DFT results

crystal & symmetry & case & functional & remark & result \\
\hline
intermetallic ScRhCu2 & I4/mmm & - & r2SCAN & - & heat of formation -0.47 eV atom⁻¹ \\
barium copper chromium telluride BaCuCrTe3 & P2_1/m & (010) surface, thickness t = 8.4 Å & r2SCAN & - & surface energy 0.47 J m-2 \\
calcium silver fluoride Ca3Ag2F8 & P2/m & - & HSE06 & - & calculated band-gap energy 4.40 eV \\
intermetallic Mn3VCr3Ru & Pmmm & - & SevenNet-l3i5 (machine-learned potential) & doubtful: the cell and its end members may not have kept one structure & energy relative to the composition-weighted average of V4Cr3Ru and Mn4Cr3Ru in their Pmmm forms 16.25 meV atom⁻¹ \\
intermetallic Au3Cu2 & C2/m & - & PBEsol & - & density of states within about 0.2 eV of the Fermi energy 0.287 states/eV per atom \\
tungsten molybdenum chromium nitride W2MoCrN4 & P-6m2 & neutral W vacancy, supercell size: 32 atoms & MGGAC & - & density of states within about 0.4 eV of the Fermi energy 0.530 states/eV per atom \\
BaHBr2 & P2/m & neutral H vacancy, supercell size: 32 atoms & HSE06 & - & average outward displacement of the defect's nearest neighbors -0.363 angstrom; maximum host-atom displacement Δr_max 0.363 angstrom \\
cadmium titanium oxide Cd2TiO4 & P4_322 & - & PBEsol & - & median of the optical transition energies 5.522 eV \\
GaAlSe3 & C2/m & sheet, 1 layer & HSE06+D3(BJ) & - & effective mass of electrons 0.69 m₀ \\
titanium aluminum nitride TiAl3N4 & I4/mmm & (100) surface, thickness t = 6.2 Å & optB88-vdW & - & density of states within about 0.2 eV of the Fermi energy 0.410 states/eV per atom \\
Mg3TaTi2Os6 & Cmmm & - & PBEsol & - & density of states within about 0.4 eV of the Fermi energy 0.836 states/eV per atom; G_VRH 93.38 GPa; Young's modulus (Voigt–Reuss–Hill average) 241.6 GPa; ω_max(Γ) of the simulation cell 346.5 1/cm; energy relative to the composition-weighted average of MgTaOs2 and MgTiOs2 in their P4/mmm forms -2.874 meV atom⁻¹; ν_VRH 0.293 \\
intermetallic VMo2 & Cmcm & - & LDA & - & density of states within about 0.2 eV of the Fermi energy 0.552 states/eV per atom \\